LiMg8Ag7Sb8 in I-4m2 was studied in LAK, where its magnetization M equals 0.00 μB/atom.
Within DFT (LDA), Li2HgSn in P4/mmm is found to have a magnetization M of 0.00 μB/atom.
Within r2SCAN with independent particles and HSE06's gap, at 589 nm, tetragonal KLiSe in P4/nmm, No. 129 is found to have a Δn at 589 nm (for hν < direct E_g) of 0.018 and a refractive index n at 589 nm (below the direct band gap) of 2.05.
trigonal YCuZnP2 in P3m1, No. 156 was studied in DFT (r2SCAN), where its computed energy band gap equals 0.18 eV.